Task: estimate the r²SCAN+rVV10 result for an O atom (bonded to C; O-C 1.14 Å; one of 3 alike) of intact adsorbed Mo(CO)6 on bare Pt(111) (coverage 0.94 per nm²) (remark: at best metastable, as a reacted form is lower).
Answer: height above the adsorbate-free surface's top heavy atom 4.5 Å

Q: What does r²SCAN+rVV10 give for an F atom (bonded to Ta, and to Hf of the surface; F-Ta 2.05 Å, F-surface Hf 2.15 Å) of intact adsorbed TaF5 on amorphous HfO2 with a surface OH density of 6.7 nm⁻² (adsorbed at an areal density of 0.84/nm²) (remark: one small patch, and a learned potential made the glass)?
A: The height above the adsorbate-free surface's top heavy atom is -1.2 Å.

Q: What does r²SCAN+rVV10 give for an N atom (in a molecule with no bond to the surface; bonded to 2 C and Ta; N-C 1.44 to 1.45 Å, N-Ta 2.04 Å; one of 4 alike) of intact adsorbed Ta(NMe2)5 on bare, unpassivated (110) NiAl (adsorbed at an areal density of 1.08/nm²)?
A: The height above the adsorbate-free surface's top heavy atom is 4.5 Å.

Q: What does r²SCAN+rVV10 give for a Cl atom (bonded to W; Cl-W 2.27 Å; one of 2 alike) of intact adsorbed WCl5 on Mo(110)-(2×1) with 0.5 ML of O in threefold hollow sites (adsorbed at an areal density of 0.89/nm²) (remark: partly dissociated, with a bond stretched by over 18%; at best metastable, as a reacted form is lower)?
A: The height above the adsorbate-free surface's top heavy atom is 3.8 Å.